DFT results

compound & system & theory & remark & SAM thickness (uncoated surface's top atom to molecules' top atom, H atoms excluded) [Å] \\
\hline
adsorbate-free Cu(100) surface & ordered monolayer of the phosphonic acid C18H39O3P (R-PO(OH)2 → RPO3* + H2, R = octadecyl), molecules packed at 4.51 per nm², 2 to a cell & rev-vdW-DF2 & this kind of calculation missed its lab check & 21.2 \\